First-principles data

r2SCAN on r2SCAN+rVV10 geometries gives a surface Hf atom (bonded to 6 O and H, and to C of the adsorbate; 1.5 Å below the adsorbate-free surface's top heavy atom) beside intact adsorbed ZrCp(NMe2)3 on bare m-HfO₂(1̄11) surface (coverage 0.76 per nm²) a Bader charge of Hf (ground state) of 2.60 e and a Bader charge of Hf (with the core hole, counting its charge) of 2.73 e.